monoclinic zirconia, Mg(Zr)–Ta(Zr) center, in the q = -1 charge state by r²SCAN -> O Bader charge (mean of 2 atoms, 3.1 Å from defect centre) -1.29 e, QTAIM charge of a single Zr atom 3.1 Å away from the defect centre 2.65 e, O Bader charge (mean of 2 atoms, 3.2 Å from defect centre) -1.33 e, QTAIM charge of a single O atom 3.8 Å away from the defect centre -1.33 e, QTAIM charge of a single O atom 3.9 Å away from the defect centre -1.36 e, QTAIM charge of a single Zr atom 4.3 Å away from the defect centre 2.65 e